Computed values

Q: What does transition-state theory on rev-vdW-DF2 on r2SCAN+rVV10 geometries give for one H2O molecule in bond-switch-generated a-SiO2 of normal density (remark: not checked against measurements; the glass is a bond-switching model; uncertain by an order of magnitude or more; a real film may be far more permeable; in some cells a lower path may be missing)?
A: The log10 of the permeability in mol/(m s Pa) (dilute gas, 200 °C, median over 5 cells) is -18.7, the log10 of the permeability in mol/(m s Pa) (dilute gas, 400 °C, median over 5 cells) is -17.7 and the log10 of the permeability in mol/(m s Pa) (dilute gas, 900 °C, median over 5 cells) is -16.5.

Q: What does HSE06 ΔSCF on r2SCAN+rVV10 geometries give for a C atom (bonded to 3 H and Si; one of 3 alike) of intact adsorbed SiMe3Cl on amorphous InGaZnO4 with 6.9 OH groups/nm² (coverage = 0.86/nm2) (remark: its lab check passed, but had no case like this; one small patch, and a learned potential made the glass; the surface is metastable, as it has a lower form; partly dissociated, with a bond stretched by over 18%; at best metastable, as a reacted form is lower)?
A: The core-level C 1s binding energy (from the vacuum level of the adsorbate-free surface, calibrated to one measured line) is 288.81 eV.